Computed values

Compound & Symmetry & System & Theory & Result \\
\hline
MgLaSn & I4/mmm & (001) surface, 8.2 Å film & r2SCAN+SOC & density of states within about 0.2 eV of the Fermi level 0.186 states/eV per atom \\
Ga₆PdPtBa₂ & R3̄m & point defect Cd_Ga, 1 in 18 & PBEsol & substitution energy 0.3 eV \\